Crystal	Symmetry	Functional	Bulk modulus [GPa]
GaRhHf$_4$	I422	r²SCAN	139
Ti3Ir2Au3	P-62m	r²SCAN	186